Calculated properties

Task: estimate the PBEsol result for V2CN [P-3m1] (no spin).
Answer: density of states within about 0.4 eV of the Fermi level 0.734 states/eV per atom and energy relative to the ferromagnetic start 1.63 meV per V atom